First-principles data

WTi₃C₄ (R3̄m, no. 166), vanadium substituting for Ti (site 1 of 2), with 8.33% vanadium
functional: DFT (PBEsol)
N(E) within ~0.4 eV of EF: 0.321 states/eV per atom

Sn2GeGa5 (P3m1), As substituting for Ga (next to 7 Ga), 20% As
functional: WC
N(E) within ~0.4 eV of EF: 0.362 states/eV per atom

TaCu (R3̄m, no. 166), neutral H interstitial defect (Hᵢ), simulation box of 32 atoms
functional: DFT (PBEsol)
N(E) within ~0.4 eV of EF: 0.716 states/eV per atom

MoSiC₂ (P6₃mc, no. 186), neutral native C interstitial (Cᵢ), simulation box of 32 atoms
functional: DFT (PBE)
N(E) within ~0.4 eV of EF: 0.469 states/eV per atom

β-tin Si (I41/amd)
functional: DFT (PBEsol)
N(E) within ~0.4 eV of EF: 0.392 states/eV per atom

Ti₃Co₃Ge₂Si (P3, no. 143), neutral Ge vacancy (VGe) (next to 3 Co and 6 Ti), simulation box of 27 atoms
functional: r2SCAN meta-GGA
N(E) within ~0.4 eV of EF: 0.612 states/eV per atom

Cu₃Se₂ (Cm, no. 8), neutral Se vacancy (VSe), simulation box of 30 atoms
functional: r2SCAN meta-GGA
remark: doubtful
N(E) within ~0.4 eV of EF: 0.436 states/eV per atom

TiMo (Pm3̄m, no. 221), Ta substituting for Mo (TaMo), site fraction 1/16
functional: LAK
N(E) within ~0.4 eV of EF: 1.414 states/eV per atom

SnSiGe₂ (P4̄m2, no. 115)
functional: DFT (PBE)
N(E) within ~0.4 eV of EF: 0.060 states/eV per atom
Hill-averaged shear modulus GH: 39.11 GPa
E_Hill: 95.46 GPa
E_mix (ref. SnGe and SiGe, both F4̄3m): 48.47 meV per atom

NiTeSe (P3m1, no. 156)
functional: rev-vdW-DF2
N(E) within ~0.4 eV of EF: 0.501 states/eV per atom

LaCo₂Ge (R3̄m, no. 166)
functional: DFT-LDA
N(E) within ~0.4 eV of EF: 0.962 states/eV per atom

Ti₂SeS (Imm2, no. 44), neutral H interstitial defect (Hᵢ), simulation box of 32 atoms
functional: rev-vdW-DF2
N(E) within ~0.4 eV of EF: 0.370 states/eV per atom

CSi₇ (P1, no. 1), neutral Si vacancy (VSi) (site 6 of 7), biaxially strained by -0.75% in the (001) plane (ordered-cell indices), supercell of 32 atoms
functional: r2SCAN meta-GGA
N(E) within ~0.4 eV of EF: 0.190 states/eV per atom

AlB2-type YB₂, Sc substituting for Y (ScY), site fraction 1/8
functional: r2SCAN meta-GGA
N(E) within ~0.4 eV of EF: 0.290 states/eV per atom

Ni₂AlO₄ (I4₁/amd, no. 141), Fe substituting for Ni (FeNi), site fraction 1/8
functional: DFT (PBE)
remark: not the ground state; doubtful
N(E) within ~0.4 eV of EF: 0.456 states/eV per atom
DOS spin polarization near EF: -8.37 %
net spin magnetisation per cell: 3.264 Bohr magnetons
largest on-site spin moment: 3.641 Bohr magnetons

Co3Pt2Cu3 (P-4m2)
functional: DFT (PBEsol)
N(E) within ~0.4 eV of EF: 1.017 states/eV per atom
DOS spin polarization near EF: -60.99 %
largest on-site spin moment: 1.769 Bohr magnetons

CoRu₂Al₃ (P3̄m1, no. 164)
functional: DFT (PBEsol)
remark: doubtful
N(E) within ~0.4 eV of EF: 0.624 states/eV per atom

YSc₃AlInAs₆ (Pmm2, no. 25), neutral As vacancy (VAs) (site 3 of 6), simulation box of 24 atoms
functional: DFT (PBEsol)
N(E) within ~0.4 eV of EF: 0.354 states/eV per atom

Sc3Ta3Cd2 (P-4m2), Zr substituting for Ta (next to 4 Cd, 4 Sc and 4 Ta), 1 in 12
functional: DFT (PBE)
N(E) within ~0.4 eV of EF: 0.943 states/eV per atom

TiMoSe₂Te₂ (P3m1, no. 156), neutral Te on the Se site (TeSe) (next to 3 Mo), simulation box of 24 atoms
functional: r2SCAN+rVV10
N(E) within ~0.4 eV of EF: 0.362 states/eV per atom

ScTi₃N₄ (R3̄m, no. 166), Nb substituting for Ti (NbTi) (site 1 of 2), with 8.33% niobium
functional: DFT (PBE)
N(E) within ~0.4 eV of EF: 0.370 states/eV per atom

RuMo3Si8 (Cmmm)
functional: DFT (PBEsol)
N(E) within ~0.4 eV of EF: 0.334 states/eV per atom

TiTaAl₆ (P4/mmm, no. 123), neutral Ti vacancy (VTi), simulation box of 32 atoms
functional: SCAN
N(E) within ~0.4 eV of EF: 0.302 states/eV per atom

NbWSSe₃ (P3m1, no. 156), neutral Nb vacancy (VNb), simulation box of 24 atoms
functional: GFN1-xTB (tight binding)
remark: doubtful: it relaxed to a cell whose proportions differ from the given one's by over 8%
N(E) within ~0.4 eV of EF: 0.514 states/eV per atom